DFT results

With optB88-vdW, we obtain for a neutral Al_{Mg} center (site 1 of 2) in AlMg3B8 [P6/mmm, #191] (48-atom supercell) a near-Fermi-level density of states (DOS, window half-width ≈ 0.4 eV) of 0.171 states/eV per atom.